Calculations on Ge-doped monoclinic ZrO2 (P21/c) with 6.25% of cation sites substituted (coherent with the (001) plane of the polar phase at -3% biaxial strain, in its own most stable orientation, one SQS supercell (Zr30Ge2O64)) with r2SCAN+rVV10 yield an ECN(Ge) of 5.7, a mean bond distance of Ge to its bonded neighbours of 1.911 angstrom, an ECN(Zr) of 6.5, a mean bond distance of Zr to its bonded neighbours of 2.113 angstrom, an ECN(O) of 3.2 and a mean bond distance of O to its bonded neighbours of 2.096 angstrom.